When the reaction Ru(C2H5)Cp(CO)2* → Ru(C2H5)(CO)2* + (Cp)* on Ru(0001) precovered with 7.5 H per nm² (simulation cell of 1.59 nm² in the surface plane) is calculated with optB88-vdW//rev-vdW-DF2 (remark: the same calculation in rev-vdW-DF2 missed its lab check on clean surfaces' barriers; DFT didn't follow the whole path), the E_TS − E_IS, with the adsorbed reactant as initial state is 0.56 eV and the E_TS − E(gas-phase reactant) is -1.89 eV. When *SiH4 → *SiH3 + *H on Mo(110) predosed with chlorine to 5.3 atoms nm⁻² (simulation cell of 1.12 nm² in the surface plane) is calculated with optB88-vdW//rev-vdW-DF2 (remark: the same calculation in rev-vdW-DF2 missed its lab check on clean surfaces' barriers; the layer rearranges into a higher form than its reference, and a lower one may exist; it may split as it lands), the E_TS − E_IS, with the adsorbed reactant as initial state is 0.05 eV.